[HSE06] diaspore (HAlO2), (110) facet, 5.5 Å film (remark: doubtful: the cells may differ in a second way, such as a distortion that only some of them made, so their differences needn't come from the stated change): calculated band gap = 5.09 eV
[HSE06@PBE] scheelite-type ZrGeO4 (001) surface, 10.5 Å film: ionization energy = 8.84 eV
[HSE06] AgCuIn2Te4 (I-4, #82), germanium at the indium position (site 1 of 2), 1 in 8 (remark: doubtful): net spin moment of the cell = 1 μB
[r²SCAN] NbMo3S8 (Pmm2), neutral Nb-on-Mo antisite (site 3 of 3), 24-atom cell, from the pure elements (remark: doubtful: it includes the strain energy of another functional's geometry): formation energy = -0.32 eV
[mBJ] In2GaAlP4 (R3m), neutral Al-on-In antisite (site 2 of 2), 32-atom cell: calculated widest gap near the Fermi level = 1.838 eV, calculated gap between filled and empty levels = 1.838 eV; vs experimental value: undoped Al0.25Ga0.25In0.5P (alloy, F-43m): band gap = 2.25 eV (disordered alloy, at direct-indirect crossover composition)
[HSE06+D3(BJ)] quartz (SiO2) (P3_121, #152), (0001) facet, 16.4 Å film: electron affinity = 4.00 eV; vs experimental value: SiO2 (phase not stated): electron affinity = 0.9 eV
[r²SCAN] Cs2SnI6 double perovskite, neutral tin-on-iodine antisite, 36-atom cell, from the pure elements: formation energy = 1.20 eV
[PBE] PdNiSi (P31m, #157), platinum at the nickel position, 1 in 9: density of states within about 0.4 eV of the Fermi level = 0.255 states/eV per atom
[r2SCAN+D3(BJ)] Zr2SSe2Te (P3m1), Bi substituting for Te (site 2 of 2), 1 in 8: lattice constant a = 3.694 Å, lattice constant c = 26.41 Å, mean distance from the doped site to its 3 nearest neighbours = 3.222 Å, change in volume per atom = -0.585 %
[LAK] CdZnAl3GaO8 (R3m, #160) (remark: doubtful: it includes the strain energy of another functional's geometry): energy of mixing from CdZnGa4O8 and CdZnAl4O8 in the F-43m structure = 3.513 meV/atom
[PBEsol] Zr2NC (11-20) surface (R-3m, #166), 9.8 Å film: surface energy = 3.25 J/m2
[HSE06] MoSTe (R3m), sheet, 1 layer: calculated band gap = 1.66 eV